Calculated properties

Task: estimate the r²SCAN result for the vacancy Frank partial in BP (F-43m, #216) (Burgers vector 1/3⟨111⟩, line along ⟨110⟩, fault plane (111), lowest core structure found, dipole array with cores 13 Å apart) (remark: not checked against measurements).
Answer: smallest B-P bond distance at the B core 1.86 Å, largest B–P bond distance at the B core 2.14 Å, shortest B–B bond in the B dislocation core 1.73 Å and max. B-B bond length, B core 1.89 Å